Computed values

HSE06 predicts that freestanding monolayer 2H-MoTe2 with NH at the Te site (remark: not checked against measurements) has a formation energy when neutral (from N2 gas, H2 gas and solid Te) of -0.01 eV.